{"formula": "Sr2NiN2", "sg": "I4/mmm", "xc": "r2SCAN meta-GGA", "enthalpy of formation [eV/atom]": -0.7}
{"formula": "CuSb2", "sg": "Pa-3", "xc": "r2SCAN meta-GGA", "enthalpy of formation [eV/atom]": 0.1}
{"formula": "NaPaKr2Cl6", "sg": "Fm-3m", "xc": "r2SCAN+rVV10", "enthalpy of formation [eV/atom]": -1.8}
{"formula": "PtSe2", "sg": "P63mc", "xc": "r2SCAN+rVV10", "enthalpy of formation [eV/atom]": -0.4}
{"formula": "LaHg2", "sg": "P6/mmm", "xc": "r2SCAN meta-GGA", "enthalpy of formation [eV/atom]": -0.6}
{"formula": "NaCuTe", "sg": "P4/nmm", "xc": "r2SCAN meta-GGA", "enthalpy of formation [eV/atom]": -0.6}
{"formula": "RhTe", "sg": "P63/mmc", "xc": "r2SCAN meta-GGA", "enthalpy of formation [eV/atom]": -0.3}
{"formula": "Cs2NaCoCl6", "sg": "Fm-3m", "xc": "r2SCAN+rVV10", "enthalpy of formation [eV/atom]": -1.8}
{"formula": "HfAuAl", "sg": "P-62m", "xc": "r2SCAN meta-GGA", "enthalpy of formation [eV/atom]": -0.6}
{"formula": "AgScSe2", "sg": "P-421m", "xc": "r2SCAN meta-GGA", "enthalpy of formation [eV/atom]": -1.2}
{"formula": "Pt2CuZn", "sg": "Fm-3m", "xc": "DFT (PBEsol)", "enthalpy of formation [eV/atom]": -0.4}
{"formula": "Ga2S3", "sg": "R-3m", "xc": "r2SCAN+rVV10", "enthalpy of formation [eV/atom]": -0.7, "experiment": "Ga2S3 (Cc): formation enthalpy = -516.3 kJ/mol, or -1.07 eV/atom (298 K)"}
{"formula": "PbZr(BO3)2", "sg": "R-3", "xc": "r2SCAN meta-GGA", "enthalpy of formation [eV/atom]": -2.7}
{"formula": "CuBeAl", "sg": "Imma", "xc": "r2SCAN meta-GGA", "enthalpy of formation [eV/atom]": -0.1}
{"formula": "Ca3SnO", "sg": "R-3m", "xc": "HSE06 hybrid DFT", "enthalpy of formation [eV/atom]": -1.7}
{"formula": "PbLuCuSe2S", "sg": "Pnma", "xc": "r2SCAN meta-GGA", "enthalpy of formation [eV/atom]": -1.2}
{"formula": "CeIr2Al", "sg": "R-3m", "xc": "r2SCAN meta-GGA", "enthalpy of formation [eV/atom]": -1.0}
{"formula": "TlSrPOS3", "sg": "Pnma", "xc": "r2SCAN meta-GGA", "enthalpy of formation [eV/atom]": -1.4}
{"formula": "rock-salt LaP", "xc": "DFT (PBEsol)", "enthalpy of formation [eV/atom]": -1.6, "experiment": "formation enthalpy = -72.2 kcal/mol, or -1.57 eV/atom (NaCl type)"}
{"formula": "FeNiP4", "sg": "P21", "xc": "r2SCAN meta-GGA", "enthalpy of formation [eV/atom]": -0.4}
{"formula": "Ba2Sn", "sg": "Pnma", "xc": "r2SCAN+rVV10", "enthalpy of formation [eV/atom]": -0.8}
{"formula": "Al4As2O9", "sg": "Pbam", "xc": "r2SCAN+rVV10", "enthalpy of formation [eV/atom]": -2.7}
{"formula": "HfTa3C4", "sg": "R-3m", "xc": "r2SCAN meta-GGA", "enthalpy of formation [eV/atom]": -0.8}
{"formula": "MgNiF4", "sg": "Cmmm", "xc": "r2SCAN+U", "enthalpy of formation [eV/atom]": -3.1}
{"formula": "CaGa2As2", "sg": "R-3m", "xc": "r2SCAN meta-GGA", "enthalpy of formation [eV/atom]": -0.8}
{"formula": "CaAuP", "sg": "P63/mmc", "xc": "r2SCAN meta-GGA", "enthalpy of formation [eV/atom]": -1.0}
{"formula": "Ba2PCl", "sg": "R-3m", "xc": "r2SCAN meta-GGA", "enthalpy of formation [eV/atom]": -2.0}
{"formula": "Sb2SiS3F4", "sg": "R3", "xc": "r2SCAN+rVV10", "enthalpy of formation [eV/atom]": -1.8}
{"formula": "Cs2HgPdI6", "sg": "I4/mmm", "xc": "r2SCAN+rVV10", "enthalpy of formation [eV/atom]": -0.9}
{"formula": "CsCa(N3)Cl2", "sg": "P2/m", "xc": "r2SCAN+rVV10", "enthalpy of formation [eV/atom]": -1.4}
{"formula": "rock-salt LaAs", "xc": "r2SCAN meta-GGA", "enthalpy of formation [eV/atom]": -1.8, "experiment": "formation enthalpy = -73 kcal/mol, or -1.58 eV/atom (NaCl structure)"}
{"formula": "Ba2SrIn3", "sg": "P-3m1", "xc": "r2SCAN meta-GGA", "enthalpy of formation [eV/atom]": -0.5}